Calculated properties

gaseous Ga(OAc), name: (acetato)gallium by ωB97M-V//ωB97X-D3(BJ) (remark: not checked against measurements) => vertical IP 9.26 eV, AIE 8.98 eV
gaseous Rh(OH)2, name: dihydroxorhodium by ωB97M-V//ωB97X-D3(BJ) => ground-state multiplicity 4
wurtzite AlN in P63mc, Ge on Al's site next to O on N's site, in its lowest form at each charge by r²SCAN (remark: not checked against measurements) => (0/-2) level relative to the valence band maximum 4.77 eV, d(ET − EV)/dp, 0/-2 level 24 meV/GPa, pressure coefficient of the (0/-2) transition level relative to the conduction band, as depth below the CBM 19 meV/GPa
a-InGaZnO4 (cooling rate 270 K/ps), In atom (bonded to 5 O; to 6 O without the defect; 2.54 Å from the defect) at an O vacancy holding one H (charge +1; as H on metal; the missing O was bonded to 2 In and 2 Ga; nearest metals Ga at 1.8 Å, In at 2.1 Å, Ga at 2.3 Å, In at 2.5 Å and In at 3.6 Å) by LAK on r2SCAN geometries (remark: such values missed their lab check, which had only other elements; a learned potential made the glass) => ¹¹⁵In C_Q -183 MHz